Crystal	Space group	Case	Theory	Remark	Result
BaSrCrSnO6	F-43m	(001) plane strained biaxially by -1.5%	HSE06	-	net spin moment 0.20 Bohr magnetons per atom
CoGeF4	Pmn21	-	PBEsol+DMFT	-	calculated bandgap 4.47 eV
CrWB8	Pmn21	at 12 GPa	r2SCAN	-	average DOS within approximately ±0.4 eV of the Fermi level 0.098 states/eV per atom
Mn3Pt5	P2/m	(001) plane strained biaxially by +0.5%	PBEsol	-	maximum distance from Mn to its first-shell neighbors 2.772 angstrom; out-of-plane strain normal to (001) -0.359 %
Lu2AlNbO7	Cm	(001) plane strained biaxially by +1.6%	r2SCAN	doubtful	electron effective mass m* 2.74 m₀
U3RuRh2Sn3	P-6	(0001) plane strained biaxially by +1.5%	BEEF-vdW	-	calculated bandgap 0.00 eV
Ti5TaSb2	P-4m2	+2% uniaxial strain along [001]	MACE-MPA-0 (machine-learned potential)	-	E_strain 4.287 meV/atom; applied uniaxial stress (σ > 0 for tension) 3.864 GPa
Ga2SeSTe	Cc	+3% shear strain between [010] and [001]	B1WC	-	calculated bandgap 2.74 eV
SiTe	Cmc21	-	LDA	doubtful: the gap is so narrow that the bands may be inverted	harmonic average of the effective mass of holes over crystal directions 0.439 m₀
Sr2Pt3LiBi4	P-4m2	-	r2SCAN+SOC	-	average DOS within approximately ±0.2 eV of the Fermi level 0.374 states/eV per atom
In2CN2O2	P63/mmc	-	PBEsol	-	ΔHf -0.73 eV/atom
CsCN	Pmmn	-	HSE06	-	compression modulus 12 GPa